DFT results

According to r2SCAN+rVV10, Er-doped polar orthorhombic HfO2 (Pca2₁) with Er on 6.25% of cation sites and charge-compensating vacancies on 1.56% of O sites ((001) film, equibiaxial strain 0%, one SQS realization, cell contents Hf30Er2O63) has a mean Born effective charge on Er atoms of 3.91 e, a mean Born effective charge on Hf atoms of 5.17 e and a mean Born effective charge on O atoms of -2.59 e.
According to r2SCAN+rVV10, P21/c Hf0.5Zr0.5O2 with 6.25% of the cations replaced by Er, charge-balanced by O vacancies at 1.56% site concentration (coherent with the (111) plane of the polar phase at 0% biaxial strain, in its own most stable orientation, one SQS supercell (Hf15Zr15Er2O63)) (remark: the monoclinic phase is strongly distorted) has a mean Born effective charge on Er atoms of 3.91 e, a mean Born effective charge on Hf atoms of 5.19 e, a mean Born effective charge on Zr atoms of 5.28 e and a mean Born effective charge on O atoms of -2.62 e.